{"formula": "hafnium titanium sulfide HfTiS4", "sg": "P-3m1", "case": "under uniaxial strain of +2.4% in the [0001] direction", "xc": "PET-MAD-S 1.6+D3(BJ) (machine-learned potential)", "remark": "without LO-TO splitting", "highest zone-center phonon [cm-1]": 374}